DFT results

formula & symmetry & theory & bulk modulus [GPa] \\
\hline
AcHf2N3 & Immm & r²SCAN & 188 \\
cubic Y$_{4}$C$_{3}$ & #220 & r²SCAN & 81 \\
tetragonal CuIn$_{2}$AsTe$_{2}$ & #119 & r²SCAN+rVV10 & 55 \\
hexagonal Bi$_{2}$Nb$_{3}$S$_{6}$ & #193 & r²SCAN & 73 \\
orthorhombic TiNiAs & #62 & r²SCAN & 177 \\
tetragonal MgGa$_{2}$SnAs$_{4}$ & #82 & r²SCAN+rVV10 & 64 \\
Sr3Ga2O6 & P21/c & r²SCAN & 69 \\
SrPd6Cu6 & Immm & r²SCAN & 137 \\